Simulation summary

Crystal	Symmetry	Method	Result	measured
LiSr3Ca2YMg11N12	Cm, #8	DFT (r2SCAN)	ρ 3.58 g cm⁻³; energy above the convex hull of competing phases 20 meV per atom; cohesive energy of the solid 4.00 eV per atom	-
Ag2HgGeTe4	P-42m, #111	r2SCAN+rVV10	ρ 6.53 g cm⁻³; energy above the convex hull of competing phases 41 meV per atom; cohesive energy of the solid 2.70 eV per atom; DOS at EF 0.17 per eV per atom	-
Mg2Hg8SeS9	C2, #5	r2SCAN+rVV10	ρ 7.37 g cm⁻³; energy above the convex hull of competing phases 44 meV per atom; cohesive energy of the solid 2.49 eV per atom	-
ReB2-type tungsten diboride	P63/mmc, #194	DFT (r2SCAN)	ρ 11.94 g cm⁻³; cohesive energy of the solid 7.14 eV per atom; DOS at EF 0.107 per eV per atom	WB2 (phase not stated): density 13 g/cm³
Rb5CoSe4	Cmc21, #36	r2SCAN+rVV10	ρ 3.52 g cm⁻³; energy above the convex hull of competing phases 62 meV per atom; cohesive energy of the solid 3.03 eV per atom	-
Ni2Pt3Au2	I4/mmm, #139	DFT (r2SCAN)	ρ 17.71 g cm⁻³; energy above the convex hull of competing phases 30 meV per atom; cohesive energy of the solid 4.80 eV per atom; DOS at EF 0.78 per eV per atom	-
K2Zn(N3)N	P2/m	r2SCAN+rVV10	ρ 2.41 g cm⁻³; energy above the convex hull of competing phases 144 meV per atom; cohesive energy of the solid 3.34 eV per atom	-
NaNbO2	R-3m, #166	DFT (PBEsol)	ρ 5.67 g cm⁻³; energy above the convex hull of competing phases 200 meV per atom; DOS at EF 0.33 per eV per atom	-
HgAu2SiTe4	P-4, #81	r2SCAN+rVV10	ρ 7.72 g cm⁻³; energy above the convex hull of competing phases 75 meV per atom; cohesive energy of the solid 2.93 eV per atom	-
NbCoAl	P4122, #91	DFT (r2SCAN)	ρ 6.99 g cm⁻³; energy above the convex hull of competing phases 73 meV per atom; cohesive energy of the solid 5.30 eV per atom; DOS at EF 0.65 per eV per atom	-
La3CO2	P-3m1, #164	DFT (r2SCAN)	ρ 6.83 g cm⁻³; energy above the convex hull of competing phases 37 meV per atom; cohesive energy of the solid 6.31 eV per atom; DOS at EF 0.24 per eV per atom	-
HfRu8Si7	Pm-3m	DFT (r2SCAN)	ρ 9.52 g cm⁻³; energy above the convex hull of competing phases 33 meV per atom; cohesive energy of the solid 6.26 eV per atom; DOS at EF 0.16 per eV per atom	-
Ru2AlSi	P4/mmm, #123	DFT (r2SCAN)	ρ 8.40 g cm⁻³; energy above the convex hull of competing phases -13 meV per atom; cohesive energy of the solid 5.98 eV per atom; DOS at EF 0.41 per eV per atom	-
RuZn3	I4/mmm, #139	DFT (r2SCAN)	ρ 9.11 g cm⁻³; cohesive energy of the solid 2.79 eV per atom; DOS at EF 0.393 per eV per atom	-
Sc2ReSi2	P4/mbm, #127	DFT (r2SCAN)	ρ 6.68 g cm⁻³; cohesive energy of the solid 5.75 eV per atom; DOS at EF 0.388 per eV per atom	-
monoclinic barium bismuth oxide	C2/m, #12	DFT (r2SCAN)	ρ 7.90 g cm⁻³; energy above the convex hull of competing phases -21 meV per atom; cohesive energy of the solid 4.56 eV per atom	BaBiO3 (orthorhombic): density 7.88 g/cm³